Calculated properties

Pd5Te6 (C2/m); r2SCAN, from the optical spectrum; ħω_p (Drude): 4.31 eV
Ca4MgSn3 (I4/mcm); r2SCAN+rVV10, from the optical spectrum; ħω_p (Drude): 2.61 eV
Mn5Si3-type Y5Si3; r2SCAN, from the optical spectrum; ħω_p (Drude): 1.74 eV
CaAu8Bi3 (R3m); r2SCAN+rVV10, from the optical spectrum; ħω_p (Drude): 2.52 eV
RbRhBi3 (I4mm); r2SCAN+rVV10, from the optical spectrum; ħω_p (Drude): 3.99 eV
Sc2InS (R-3m); r2SCAN+rVV10, from the optical spectrum; ħω_p (Drude): 3.79 eV
Ca7Sb3O2 (I4/mmm); r2SCAN, from the optical spectrum; ħω_p (Drude): 2.01 eV
Sc4Se3S2 (C2/m), wavelength: 555, thickness: 200; PBEsol, from the optical spectrum; ħω_p (Drude): 3.49 eV
La3Cu2Ge4 (C2/m); r2SCAN, from the optical spectrum; ħω_p (Drude): 2.68 eV
ErWC2 (Pnma); r2SCAN, from the optical spectrum; ħω_p (Drude): 3.34 eV
BaCu (P63/mmc), wavelength: 633, thickness: 10; r2SCAN+rVV10, from the optical spectrum; ħω_p (Drude): 2.88 eV
LiMgIn (P6_3/mmc); r2SCAN, from the optical spectrum; ħω_p (Drude): 6.37 eV